Calculated properties

Q: What does ωB97M-V/SMD//B3LYP-D4 with 12 explicit outer waters give for the aqueous equilibrium [Zn(H2O)6]²⁺ + CH5N ⇌ [Zn(CH5N)(H2O)5]²⁺ + H2O (ligand, in any protonation state: methylamine) (remark: this method missed its lab check; the method's mean absolute error on like measurements is 1.8 log units)?
A: The common logarithm of the equilibrium binding constant at 25 °C is 4.2 and the ΔrG⦵(25 °C) is -23.9 kJ/mol.

Q: What does ωB97M-V/C-PCM//B3LYP-D4 with no outer waters give for the aqueous equilibrium [CdCl3(H2O)3]⁻ + Cl⁻ ⇌ [CdCl4]²⁻ + 3 H2O (remark: the same calculation in ωB97M-V/SMD missed its lab check)?
A: The common logarithm of the equilibrium binding constant at 25 °C is 6.5.

Q: What does ωB97M-V/C-PCM//B3LYP-D4 with no outer waters give for the aqueous equilibrium [TiCl4(H2O)2] + Cl⁻ ⇌ [TiCl5(H2O)]⁻ + H2O (remark: the same calculation in ωB97M-V/SMD missed its lab check)?
A: The common logarithm of the equilibrium binding constant at 25 °C is 3.7.

Task: estimate the r2SCAN-D4/SMD//B3LYP-D4 with 12 explicit outer waters result for [Mg(H2O)6]²⁺ + HPO4²⁻ = [Mg(HPO4)(H2O)5] + H2O (aqueous) (ligand, in any protonation state: phosphate) (remark: the same calculation in ωB97M-V/SMD missed its lab check; the method's mean absolute error on like measurements is 1.9 log units).
Answer: common logarithm of the equilibrium binding constant at 25 °C 3.6